Simulation summary

Calculations on CoCr2SeS3 [Imm2] with r²SCAN shifted to the HSE06 gap yield a refractive index na at 589 nm of 4.34, a refractive index for 589 nm light polarised parallel to the b-axis of 4.21 and a n (E ∥ c, λ = 589 nm) of 4.66.
With r²SCAN+rVV10 shifted to the HSE06 gap, we obtain for C10H13NOS [P-1] a n(589 nm) at 45° from the b axis of 1.57, a n (λ = 589 nm, E along another direction 45° from b) of 1.84 and a refractive index at 589 nm at 44° to the c axis of 2.13.
With r²SCAN shifted to the HSE06 gap, we obtain for ThAu2P2 [P-3m1] a refractive index for 589 nm light polarised normal to the c axis of 5.08 and a n (E ∥ c, λ = 589 nm) of 5.47.
Calculations on K2MgSnTe4 [I-42m] with r²SCAN+rVV10 shifted to the HSE06 gap yield a refractive index for 589 nm light polarised normal to the c axis of 2.81 and a n (E ∥ c, λ = 589 nm) of 3.16.
With r²SCAN shifted to the HSE06 gap, we obtain for NaBaClF2 [P4mm] a refractive index for 589 nm light polarised normal to the c axis of 1.54 and a n (E ∥ c, λ = 589 nm) of 1.51.
With r²SCAN shifted to the HSE06 gap, we obtain for Sr2CeO4 [Pbam] a refractive index na at 589 nm of 1.94, a refractive index for 589 nm light polarised parallel to the b-axis of 1.99 and a n (E ∥ c, λ = 589 nm) of 1.99.
Calculations on C13H12ClNO2 [P-1] with r²SCAN+rVV10 shifted to the HSE06 gap yield a n(589 nm) at 24° from the b axis of 1.58, a n(589 nm) at 31° from the a axis of 1.88 and a refractive index at 589 nm at 14° to the c axis of 2.18.
Calculations on Sc2Te3 [R-3m] with r²SCAN+rVV10 shifted to the HSE06 gap yield a refractive index for 589 nm light polarised normal to the c axis of 4.36 and a n (E ∥ c, λ = 589 nm) of 3.81.
Calculations on Sr2CrSnO6 [C2/m] with r²SCAN+U shifted to the HSE06 gap yield a refractive index at 589 nm nearly normal to the bc plane of 2.07, a refractive index for 589 nm light polarised parallel to the b-axis of 2.29 and a refractive index at 589 nm at 6° to the c axis of 2.32.
With r²SCAN+U shifted to the HSE06 gap, we obtain for MgVP2O7 [P21/c] a refractive index at 589 nm at 51° to the c axis of 1.67, a n(589 nm) at 28° from the a axis of 1.68 and a refractive index for 589 nm light polarised parallel to the b-axis of 1.68.
Calculations on monoclinic NdAl3(BO3)4 [C2/c] with r²SCAN shifted to the HSE06 gap yield a refractive index at 589 nm at 30° to the c axis of 1.70, a refractive index for 589 nm light polarised parallel to the b-axis of 1.76 and a n(589 nm) at 43° from the a axis of 1.77. When NdAl3(BO3)4 (huntite, R32) is measured, the refractive index is 1.79 (in the basal plane).
With r²SCAN+rVV10 shifted to the HSE06 gap, we obtain for C18H18Cu3N18Na2O6 [P-1] a n(589 nm) at 50° from the b axis of 1.61, a n(589 nm) at 26° from the a axis of 2.07 and a refractive index at 589 nm at 30° to the c axis of 2.27.
Calculations on NaLuTe2 [P-3m1] with r²SCAN+rVV10 shifted to the HSE06 gap yield a refractive index for 589 nm light polarised normal to the c axis of 2.99 and a n (E ∥ c, λ = 589 nm) of 2.70.
Calculations on CsGdHgS3 [Cmcm] with r²SCAN+rVV10 shifted to the HSE06 gap yield a refractive index na at 589 nm of 2.41, a refractive index for 589 nm light polarised parallel to the b-axis of 2.30 and a n (E ∥ c, λ = 589 nm) of 2.53.
Calculations on Rb3CePu2O9 [Cm] with r²SCAN shifted to the HSE06 gap yield a n(589 nm) at 33° from the a axis of 2.20, a refractive index for 589 nm light polarised parallel to the b-axis of 2.47 and a refractive index at 589 nm at 34° to the c axis of 2.63.
With r²SCAN+rVV10 shifted to the HSE06 gap, we obtain for TlCaVO4 [P21/m] a refractive index for 589 nm light polarised parallel to the b-axis of 1.99, a refractive index at 589 nm at 3° to the c axis of 2.05 and a refractive index at 589 nm nearly normal to the bc plane of 2.06.
Calculations on C10H9NO6 [P-1] with r²SCAN+rVV10 shifted to the HSE06 gap yield a n(589 nm) at 32° from the a axis of 1.49, a n(589 nm, E nearly ⊥ ac) of 1.91 and a refractive index at 589 nm at 27° to the c axis of 1.97.
With r²SCAN shifted to the HSE06 gap, we obtain for Sr2MgS3 [P-3m1] a refractive index for 589 nm light polarised normal to the c axis of 2.23 and a n (E ∥ c, λ = 589 nm) of 2.24.
Calculations on Rb2CdU2Te6 [C2/m] with r²SCAN+rVV10 shifted to the HSE06 gap yield a refractive index na at 589 nm of 1.85, a refractive index for 589 nm light polarised parallel to the b-axis of 1.50 and a n(589 nm, E ⊥ ab) of 2.40.
With r²SCAN+rVV10 shifted to the HSE06 gap, we obtain for CmOAt [P4/nmm] a refractive index for 589 nm light polarised normal to the c axis of 2.51 and a n (E ∥ c, λ = 589 nm) of 2.35.
Calculations on C8H10Mn3N8O10 [P21/c] with r²SCAN+rVV10 shifted to the HSE06 gap yield a refractive index at 589 nm at 27° to the c axis of 1.56, a refractive index for 589 nm light polarised parallel to the b-axis of 1.84 and a n(589 nm) at 34° from the a axis of 1.90.
Calculations on HgSnCl4 [C2/c] with r²SCAN+rVV10 shifted to the HSE06 gap yield a refractive index for 589 nm light polarised parallel to the b-axis of 2.01, a n(589 nm) nearly ⊥ ab of 2.04 and a n(589 nm) at 7° from the a axis of 2.27.
With r²SCAN+rVV10 shifted to the HSE06 gap, we obtain for SrAu2Se2 [I41/amd] a refractive index for 589 nm light polarised normal to the c axis of 2.81 and a n (E ∥ c, λ = 589 nm) of 2.93.
Calculations on beta-KBiS2 with r²SCAN shifted to the HSE06 gap + SOC yield a refractive index for 589 nm light polarised normal to the c axis of 3.79 and a n (E ∥ c, λ = 589 nm) of 3.08.